First-principles data

Sc5RhPt4 (space group P4/mmm) by r2SCAN => DOS at the Fermi level 0.49 per eV per atom
LaMg2Ag2 (space group #139) by r2SCAN => DOS at the Fermi level 0.73 per eV per atom
Sc4AuZn3 (space group #123) by r2SCAN => DOS at the Fermi level 0.55 per eV per atom
BaHfAu2Ga2 (space group P-6m2) by r2SCAN => DOS at the Fermi level 0.53 per eV per atom